DFT results

Crystal	Symmetry	Case	Functional	Result	observed
Sc3Ti3N5	C2/m	-	GGA-PBEsol	net magnetization 0.00 μB/atom	-
Zn7CrTa16O48	Cmmm	(110) surface	r²SCAN	surface energy γ 1.12 J/m²	-
CeNbRu2	P4/mmm	-	r²SCAN	net magnetization 0.16 μB/atom	-
(10-11) ordered Ba0.75Sr2.25BiBr3 surface	R-3m	-	r²SCAN	surface energy γ 0.45 J/m²	-
Mg2ZnO3	Immm	-	HSE	computed bandgap 4.76 eV	-
Ca3Ga3Ge3O14	P321	-	r²SCAN	volume 12.4 A^3/atom	-
InSi32Sb8	R-3m	-	r²SCAN	volume 24.5 A^3/atom	-
Li2CdSiO4	I-42m	-	HISS	computed bandgap energy E_g from HISS 5.31 eV; computed smallest vertical gap relative to the band gap E_g, both from HISS 0.78 eV	-
(112) CaPt2Al2 surface	I4/mmm	-	r²SCAN	work function Φ 4.05 eV	-
InTa3Se6	P-62m	-	r²SCAN+rVV10	computed bandgap 0.00 eV	-
UZrN2	R-3m	-	GGA-PBEsol	maximum local moment m_max 0.80 μ_B; magnetisation μ_0M 0.00 T; absolute DOS spin polarization at E_F 0.00 %; ferromagnetic stabilization energy relative to the lowest competing magnetic order -7 meV per magnetic atom	-
Pr3Si2	R-3	-	GGA-PBEsol	theoretical density 5.91 g/cc; formation energy ΔE_cp relative to the most competing phases 68 meV atom⁻¹; Fermi-level density of states 1.42 per eV per atom	Pr3Si2 (P4/mbm): density = 6.044 g/cm³ (X-ray)
VSbO5	P41212	-	r²SCAN+rVV10	volume 15.4 A^3/atom	-
KYZrO4	Pbcm	-	r²SCAN	volume 15.2 A^3/atom	-
(021) Sc3TaO7 surface	C2221	-	r²SCAN	surface energy γ 1.00 J/m²	-
KSc21Te32	P2/m	-	r²SCAN+rVV10	formation energy -1.39 eV atom⁻¹	-